First-principles data

HfO2 [P-3m1]
functional: r2SCAN+rVV10
ΔE_f: -3.54 eV per atom
experimental value: HfO2 (phase not stated): formation enthalpy = -1140 kJ/mol (298 K)

ScCaKS3 [P2_1/m]
functional: r2SCAN+rVV10
ΔE_f: -2.16 eV per atom

wurtzite MnO [P63mc]
functional: PBE+U
ΔE_f: -2.02 eV per atom
experimental value: MnO (cubic, Fm-3m): formation enthalpy = -385.1 kJ/mol (298 K)

In3Lu [Pm-3m]
functional: PBE
ΔE_f: -0.32 eV per atom

Pt3Sr2O8 [R-3m]
functional: PBE
ΔE_f: -1.34 eV per atom

RbOH·3H2O [Cm]
functional: r2SCAN+rVV10
ΔE_f: -1.18 eV per atom

K2NiF4-type MgRb2F4
functional: r2SCAN
ΔE_f: -3.37 eV per atom

RhCaF7 [Imma]
functional: r2SCAN
ΔE_f: -2.42 eV per atom